When Ti-site Nb in titanium manganese telluride TiMnTe$_{4}$ [No. 164] (1 in 4) is calculated with DFT-HSE06 (remark: doubtful), the net spin moment of the cell is 12.06 μB. We ran DFT-HSE06 on a (001) film of Ni3P (about 10 Å thick) and found that its density of states within about 0.2 eV of the Fermi level is 0.375 states/eV per atom. We ran PBEsol+DMFT on a neutral Sn vacancy in Ti-Ir-Sn compound Ti$_{2}$Ir$_{2}$Sn [No. 127] (30-atom cell) and found that its largest lasting moment of a d shell in the paramagnet is 0.099 μB and its largest instantaneous moment of a d shell is 1.569 μB. When the (001) face of Fe-Ni compound FeNi$_{2}$ [No. 63] (5.2 Å film) is calculated with PBEsol+DMFT, the largest lasting moment of a d shell in the paramagnet is 2.772 μB and the largest instantaneous moment of a d shell is 2.900 μB.